DFT results

* free-standing HfO₂ slab (parent phase: polar orthorhombic Pca21, orientation: (001), cation layers: 6), polar axis ∥ c, H₂O coverage of 1 per 26 Å² cell on each face, face signs from as-cut P: r²SCAN+rVV10 (remark: not checked against measurements) E(parent bulk) − E(monoclinic P21/c bulk) 44.8 meV per cation
* free-standing Hf₀.₅Zr₀.₅O₂ slab (parent phase: polar orthorhombic Pca21, orientation: (101), cation layers: 8), P_s along c, interleaved Hf and Zr atomic layers, double-sided H₂O adsorption, 1 per side per 37 Å² cell: LDA on r²SCAN+rVV10 geometries (remark: not checked against measurements) E(parent bulk) − E(monoclinic P21/c bulk) 43.3 meV per cation
* free-standing ZrO₂ slab (parent phase: polar orthorhombic Pca21, orientation: (011), cation layers: 8), c as polar axis, both surfaces N-substituted, each with 1 × 2 N replacing 1 × 3 O per 38 Å²: HSE06 on r²SCAN+rVV10 geometries (remark: not checked against measurements) E(parent bulk) − E(monoclinic P21/c bulk) 62.7 meV per cation